{"formula": "Mg2Sc", "sg": "P6_3/mmc, hexagonal", "case": "cadmium substituting for magnesium (CdMg), 1 in 16", "xc": "r2SCAN", "substitution energy E_sub [eV]": -0.3}
{"formula": "InCu3O2", "sg": "R-3m", "case": "neutral In vacancy, 24-atom cell", "xc": "PBEsol", "density of states within about 0.4 eV of the Fermi energy [states/eV per atom]": 0.167}
{"formula": "cristobalite-type AlPO4", "sg": "I-4", "case": "(100) surface, 5.1 Å film", "xc": "PBE0@PBE", "computed E_g [eV]": 8.3, "experimental value": "bulk AlPO4 (phase not stated): optical gap = 8.1 eV"}
{"formula": "(001) GeSiO4 surface", "sg": "P2_1, monoclinic", "case": "21.1 Å film", "xc": "HSE06@PBE", "VBM depth below vacuum [eV]": 9.5}